First-principles data

crystal, symmetry, system, functional, unit cell dimension a [angstrom], unit-cell parameter b [angstrom], c lattice constant [angstrom], mean dopant–neighbour distance over the 2 closest atoms [angstrom], volume change per atom [%]
SiO₂, No. 5, "H at the O position (H_O) (site 4 of 5), substituted fraction x = 1/16", GGA-PBE, 7.867, 12.12, 5.022, 1.724, 2.564